DFT results

near-interface V_N plus O for SiO2 on Si3N4, 0.7 Å into the amorphous Si3N4 from interface 1 by HISS (remark: one site in one model; shallow levels aren't counted) => lowest-formation-energy charge state with the Fermi level at the valence band edge of amorphous Si3N4 1 e, q at E_F = E_CBM of amorphous Si3N4 -1 e